With r2SCAN, we obtain for interstitial I in TiC (Fm-3m) (most stable site, I takes a site of C and pushes that atom out, I next to 6 Ti and 13 C, host C displaced off the lattice sites) a QTAIM atomic charge q(I) of -0.51 e and a volume of the I atom's Bader basin of 19.8 Å^3.
Calculations on an I atom (bonded to 3 Rh of the surface) of reacted HI (split into I (on Rh) and H (on Rh)) on bare Rh(111) (coverage 1.01 per nm²) with r2SCAN on r2SCAN+rVV10 geometries (remark: other products may be lower) yield an initial-state Bader charge of I (no core hole) of -0.03 e, a Bader charge on I in the core-hole state, including the charge of the hole of 0.12 e and a screening electrons gained by the adsorbate with the core hole (Bader count, which overstates charge transfer) of 0.85.
Calculations on an I atom (bonded to H, and to 2 Mo of the surface) of intact adsorbed HI on adsorbate-free Mo(110) (0.89 nm⁻² coverage) with r2SCAN on r2SCAN+rVV10 geometries (remark: at best metastable, as a reacted form is lower) yield an initial-state Bader charge of I (no core hole) of -0.01 e, a Bader charge on I in the core-hole state, including the charge of the hole of 0.11 e and a screening electrons gained by the adsorbate with the core hole (Bader count, which overstates charge transfer) of 0.89.